Computed values

Calculations on Pb3CoMn2 (Cmmm, #65) with WC yield a net magnetic moment μ of 1.01 Bohr magnetons per atom.
Calculations on FeIr8 (I4/mmm) with DFT-LDA yield a net magnetic moment μ of 0.17 Bohr magnetons per atom.
With BEEF-vdW, we obtain for Au2U (P6/mmm, #191) (remark: not the ground state) a net magnetic moment μ of 1.06 Bohr magnetons per atom.
With r2SCAN meta-GGA, we obtain for Cu6GdLaCa (P-6m2, #187) a net magnetic moment μ of 0.86 Bohr magnetons per atom.
With HSE06 hybrid DFT, we obtain for Cu9PtAg2Ni3 (Cm, #8) a net magnetic moment μ of 0.18 Bohr magnetons per atom.
Calculations on Ni5Fe4 (I4/m, #87) (at 5 GPa) with r2SCAN meta-GGA yield a net magnetic moment μ of 1.62 Bohr magnetons per atom.
Calculations on PbFeBa2S6 (P4/mmm, #123) with mBEEF yield a net magnetic moment μ of 0.40 Bohr magnetons per atom.
With rVV10, we obtain for FeTeMoO6 (P21212) (remark: not the ground state) a net magnetic moment μ of 0.44 Bohr magnetons per atom.